Computed values

When orthorhombic La2Ag3Pd3Al4 intermetallic (space group Amm2) is calculated with MACE-MPA-0 (machine-learned potential) (remark: without LO-TO splitting), the highest zone-center phonon frequency is 323 cm-1.

We ran rev-vdW-DF2 on trigonal Hf3S4Se2 (space group P-3m1) (+1% biaxial strain in the (0001) plane) (remark: without LO-TO splitting) and found that its highest zone-center phonon frequency is 318 cm-1.

We ran LDA on trigonal CSiO4 (space group P321) (remark: without LO-TO splitting) and found that its highest zone-center phonon frequency is 1396 cm-1.

When NiCuZn2 (space group Pmmm) is calculated with r2SCAN (remark: without LO-TO splitting), the highest zone-center phonon frequency is 245 cm-1.

When rhombohedral lanthanum bismuth iron oxide (LaBi2FeO6) (space group R3) is calculated with PET-OMat-S (machine-learned potential) (remark: without LO-TO splitting), the highest zone-center phonon frequency is 553 cm-1.

When trigonal Zn2AsBr (space group P3m1) is calculated with PBEsol (remark: without LO-TO splitting), the highest zone-center phonon frequency is 259 cm-1.

When orthorhombic TaNbCN (space group Pmm2) is calculated with PBE (remark: without LO-TO splitting), the highest zone-center phonon frequency is 622 cm-1.

When GaAlAs2 (space group P3m1) is calculated with LDA (remark: without LO-TO splitting), the highest zone-center phonon frequency is 365 cm-1.

We ran MACE-MPA-0 (machine-learned potential) on tetragonal Ni3Ag3Sn2 intermetallic (space group P4mm) (remark: without LO-TO splitting) and found that its highest zone-center phonon frequency is 193 cm-1.

We ran PBEsol on trigonal gallium aluminum nitride (GaAl3N4) (space group P3m1) (+0.8% uniaxial strain along [0001]) (remark: without LO-TO splitting) and found that its highest zone-center phonon frequency is 800 cm-1.

We ran PBEsol on orthorhombic potassium tantalum niobium oxide (K2TaNbO6) (space group Amm2) (+1.5% biaxial strain in the (001) plane, other dimensions held) (remark: without LO-TO splitting) and found that its highest zone-center phonon frequency is 837 cm-1.

When VZr2CN2 (space group P3m1) is calculated with PET-OMat-S (machine-learned potential) (remark: without LO-TO splitting), the highest zone-center phonon frequency is 596 cm-1.

We ran AM05 on cubic perovskite CaSnO3 (space group Pm-3m) (remark: without LO-TO splitting) and found that its highest zone-center phonon frequency is 732 cm-1.

When SiGe9 (space group Imm2) is calculated with GFN1-xTB (tight binding) (remark: without LO-TO splitting), the highest zone-center phonon frequency is 308 cm-1.

We ran PET-OMat-S (machine-learned potential) on monoclinic MnFe7 intermetallic (space group P2/m) (remark: without LO-TO splitting) and found that its highest zone-center phonon frequency is 314 cm-1.

When rhombohedral MgHf intermetallic (space group R-3m) is calculated with LDA (remark: without LO-TO splitting), the highest zone-center phonon frequency is 242 cm-1.